DFT results

## La3O3(PO4) [C2/m]
r²SCAN+SOC results
valence-band spin splitting Δv: 0.00 meV
valence-band linear Rashba/Dresselhaus spin-splitting coefficient: 0.00 eV Å
spin-splitting energy ΔE (CB): 0.00 meV
CB spin-splitting coefficient α: 0.00 eV Å